Simulation summary

crystal, theory, Pt–Cl interatomic distance for the bond that reacts in the first reactant [Å], Mayer bond order of the reacting Pt-Cl bond in the first reactant, Hirshfeld partial charge on the Pt atom of the first reactant [e], "bond distance d(Ga–C) (reactant 2, reacting bond) [Å]", Mayer bond index for the Ga-C bond that reacts in the second reactant, Hirshfeld partial charge on the Ga atom of the second reactant [e]
gas-phase ligand-exchange reaction PtCl2(CO)2 + Ga(CH3)3 → Pt(CH3)Cl(CO)2 + Ga(CH3)2Cl, ωB97X-D3(BJ), 2.28, 0.81, 0.33, 1.97, 1.03, 0.52